Computed values

the gas-phase reaction TeH(NMe2) → Te + HNMe2 by r²SCAN-D4//PBE0-D3(BJ) (remark: not checked against measurements; spin-orbit coupling is treated only roughly) → molar enthalpy of reaction, Δ_rH_m, at 298 K 55.9 kJ/mol
gas-phase reaction SiH3Cl → SiH3 + Cl by r²SCAN+rVV10//PBE0-D3(BJ) (remark: not checked against measurements) → 298 K enthalpy of reaction 444.1 kJ/mol
the gas-phase reaction Al(CH3CH(CH3)O)(N(CH3)2)2 → AlH(N(CH3)2)2 + CH3C(CH3)O by r²SCAN-D4//PBE0-D3(BJ) (remark: not checked against measurements) → 298 K enthalpy of reaction 173.6 kJ/mol
insertion reaction RhCl(CO)2 + SiF2 → Rh(SiClF2)(CO)2 in the gas phase by r²SCAN-D4//ωB97X-D3(BJ) (remark: the same calculation in ωB97M-V missed its lab check on transition metals' reaction enthalpies) → H(products) − H(reactants) at 298 K -237.5 kJ/mol
gas-phase reaction InH2I → InH + HI by ωB97M(2)//PBE0-D3(BJ) (remark: not checked against measurements) → molar enthalpy of reaction, Δ_rH_m, at 298 K 152.7 kJ/mol
gas-phase reaction Cl2 → 2 Cl by ωB97M(2)//PBE0-D3(BJ) (remark: not checked against measurements) → 298 K enthalpy of reaction 233.9 kJ/mol
gas-phase ligand exchange MoH2Cp2 + Zn(C2H5)2 → MoH(C2H5)Cp2 + ZnH(C2H5) by r²SCAN-D4//ωB97X-D3(BJ) (remark: not checked against measurements) → H(products) − H(reactants) at 298 K 48.3 kJ/mol
the gas-phase reaction Mo(NEt2)6 + H2O → Mo(NEt2)5(OH) + HNEt2 by PBE0-D3(BJ) (remark: not checked against measurements; a species has a lower, rearranged form) → molar enthalpy of reaction, Δ_rH_m, at 298 K -57.8 kJ/mol, reaction entropy ΔS_r (298 K, 1 bar) 67 J/(mol K)
gas-phase reaction NiI2 + NH3 → NiI(NH2) + HI by r²SCAN-D4//PBE0-D3(BJ) (remark: not checked against measurements) → molar enthalpy of reaction, Δ_rH_m, at 298 K 111.9 kJ/mol
gas-phase reaction Sn(iPr)Cl3 → SnHCl3 + propene by r²SCAN-D4//PBE0-D3(BJ) (remark: not checked against measurements) → molar enthalpy of reaction, Δ_rH_m, at 298 K 127.4 kJ/mol
formation of VOCl2 and SiH3Cl from VOCl3 and SiH3 via gas-phase abstraction by PBE0-D3(BJ)//ωB97X-D3(BJ) (remark: the same calculation in ωB97M-V missed its lab check on transition metals' reaction enthalpies) → H(products) − H(reactants) at 298 K -138.6 kJ/mol
formation of WCl4 and CH3Cl from WCl5 and CH3 via gas-phase abstraction by PBE0-D3(BJ)//ωB97X-D3(BJ) (remark: the same calculation in ωB97M-V missed its lab check on transition metals' reaction enthalpies; strong spin-orbit coupling is left out) → H(products) − H(reactants) at 298 K -93.2 kJ/mol
the gas-phase reaction Cu(acac)2 → Cu(acac)(CH3) + CH3C(O)CHCO, acac: acetylacetonate by PBE0-D3(BJ) (remark: not checked against measurements) → 298 K enthalpy of reaction 264.3 kJ/mol, reaction entropy ΔS at T = 298 K and p = 1 bar 224 J/(mol K)
gas-phase reaction AlBr2I → AlBr2 + I by r²SCAN-D4//PBE0-D3(BJ) (remark: not checked against measurements) → 298 K enthalpy of reaction 316.1 kJ/mol
the gas-phase reaction CH3N(CH3)CH2C(CH3)O → CH3N(CH2)CH3 + CH3CO by RPBE//PBE0-D3(BJ) (remark: not checked against measurements) → 298 K enthalpy of reaction 246.6 kJ/mol
gas-phase reaction SiCl2I2 → SiCl2 + I2 by ωB97M-V//PBE0-D3(BJ) (remark: not checked against measurements) → 298 K enthalpy of reaction 271.6 kJ/mol